With HSE06, we obtain for a Sb-on-N substitution in α-gallium mononitride (charge +1, spin 1/2, about C1 symmetry, nucleus: Sb with 4 Ga at 2.40 to 2.48 Å, part of the defect and with the most spin) (remark: the isotropic part lacks core polarization) an antimony-121 hyperfine interaction tensor eigenvalue of least magnitude of -561 MHz, a ¹²¹Sb HFC tensor principal value (intermediate in magnitude) of -565 MHz and a largest-magnitude principal value of the ¹²¹Sb hyperfine tensor of 649 MHz.

With HSE06, we obtain for a Sb-on-Al substitution in sapphire (aluminum(III) oxide) (charge +1, spin 1/2, about C3 symmetry, nucleus: Sb with 6 O at 2.03 to 2.11 Å, part of the defect and with the most spin) (remark: this charge is never the stable one; the isotropic part lacks core polarization) an antimony-121 hyperfine interaction tensor eigenvalue of least magnitude of 17189 MHz, a ¹²¹Sb HFC tensor principal value (intermediate in magnitude) of 17189 MHz and a largest-magnitude principal value of the ¹²¹Sb hyperfine tensor of 17345 MHz.